Simulation summary

When a surface O atom (bonded to Si, and to Ta of the adsorbate; 0.1 Å above the adsorbate-free surface's top heavy atom) beside the adsorbed product of the step O-Ta(NMe2)4* + H2O → O-Ta(NMe2)3(OH)* + HNMe2 (earlier: Ta(NMe2)5 binds at O-H and loses NMe2 as HNMe2) on (101) face of alpha-cristobalite SiO2 carrying 4.9 hydroxyls per square nanometre as single silanols (adsorbed at an areal density of 0.61/nm²) is calculated with PBEsol ΔSCF on r²SCAN+rVV10 geometries (remark: its lab check passed, but had no case like this; the product may have lower forms), the BE(O 1s) relative to E_vac of the surface prior to adsorption (single-line experimental calibration) is 536.73 eV and the XPS chemical shift of O 1s from the substrate component is -1.21 eV.
We ran HSE06 ΔSCF on r²SCAN+rVV10 geometries on a surface O atom (bonded to 2 Hf, and to Mo of the adsorbate; 0.9 Å below the adsorbate-free surface's top heavy atom) beside the adsorbed product of the step O-H* + MoO2Cl2 → O-MoO2Cl* + HCl on hydroxylated monoclinic HfO2 (001) facet with 7.6 μ-OH groups per nm² (adsorbed at an areal density of 0.95/nm²) (remark: its lab check passed, but had no case like this; the product may have lower forms) and found that its BE(O 1s) relative to E_vac of the surface prior to adsorption (single-line experimental calibration) is 534.76 eV and its XPS chemical shift of O 1s from the substrate component is -0.55 eV.
When an O atom (in C3H8AlO2; bonded to C and Al; accepting an H bond from O) of the adsorbed product of the step O-AlMe(OiPr)* + H2O → O-Al(OH)(OiPr)* + CH4 (earlier: AlMe2(OiPr) monomer binds at O-H and loses Me as CH4) on α-Al2O3 (0001) (hydroxylated, bridging OH: 15.3 nm⁻²) (adsorbed at an areal density of 0.73/nm²) is calculated with PBEsol ΔSCF on r²SCAN+rVV10 geometries (remark: its lab check passed, but had no case like this; the product may have lower forms), the BE(O 1s) relative to E_vac of the surface prior to adsorption (single-line experimental calibration) is 535.03 eV and the XPS chemical shift of O 1s from the substrate component is 0.69 eV.
When an O atom (bonded to C and Al, and to Ru of the surface) of intact adsorbed AlMe2(OiPr) on bare Ru(0001) (coverage 0.99 per nm²) is calculated with PBEsol ΔSCF on r²SCAN+rVV10 geometries (remark: its lab check passed, but had no case like this; at best metastable, as a reacted form is lower), the O 1s core-level binding energy relative to E_F (calibrated against one experimental peak) is 531.51 eV.
When an O atom (bonded to Mo) of intact adsorbed MoO2Cl2 on bare Ge(100), with buckled dimers (p(2×2)) (coverage 0.78 per nm²) is calculated with PBEsol ΔSCF on r²SCAN+rVV10 geometries (remark: its lab check passed, but had no case like this; less sure, as electrons probably drifted into a level that the hole pulls down), the BE(O 1s) relative to E_vac of the surface prior to adsorption (single-line experimental calibration) is 535.75 eV.
We ran HSE06 ΔSCF on r²SCAN+rVV10 geometries on an O atom (in Cl2HMoO; bonded to Mo) of reacted MoO2Cl2 (split into Cl2HMoO (with H from the slab, on Si) and O (on Si)) on Si(100)-(2×1), with one H on each dimer atom (coverage 0.85 per nm²) (remark: its lab check passed, but had no case like this; other products may be lower; less sure, as electrons probably drifted into a level that the hole pulls down) and found that its BE(O 1s) relative to E_vac of the surface prior to adsorption (single-line experimental calibration) is 535.93 eV.
When a surface O atom (bonded to 2 H and 2 Zn; donating an H bond to F, donating an H bond to O; 0.1 Å below the adsorbate-free surface's top heavy atom) beside reacted MoF6 (turned into F6MoO (with O from the slab, on In and Zn)) on amorphous InGaZnO4 with 6.9 OH groups/nm² (adsorbed at an areal density of 0.86/nm²) is calculated with PBEsol ΔSCF on r²SCAN+rVV10 geometries (remark: its lab check passed, but had no case like this; one small patch, and a learned potential made the glass; the surface is metastable, as it has a lower form; other products may be lower), the BE(O 1s) relative to E_vac of the surface prior to adsorption (single-line experimental calibration) is 538.41 eV and the XPS chemical shift of O 1s from the substrate component is 3.76 eV.
We ran r²SCAN ΔSCF on r²SCAN+rVV10 geometries on a surface O atom (bonded to 3 Zr; 2.5 Å below the surface's top heavy atom; one of 3 alike) of bare monoclinic ZrO2(-111) (remark: its lab check passed, but had no case like this) and found that its vacuum-referenced O 1s core-level binding energy calibrated against one experimental peak is 534.99 eV, its XPS chemical shift of O 1s from the substrate component is -0.16 eV, its initial-state O 1s chemical shift referenced to the substrate signal is -0.24 eV and its O 1s core-level shift from the substrate line (final-state part only) is 0.08 eV.